{"compound": "polar Pca2₁ phase of HfO2 with 3.12 cat.% Ba and compensating vacancies on 1.56% of O sites", "system": "(111) film at -2% biaxial strain, one quasi-random Hf31BaO63 cell", "method": "r2SCAN+rVV10", "ECN(Ba)": 6.9, "average first-shell bond length of Ba [Å]": 2.572, "ECN(Hf)": 6.7, "average first-shell bond length of Hf [Å]": 2.115, "ECN(O)": 3.3, "average first-shell bond length of O [Å]": 2.115}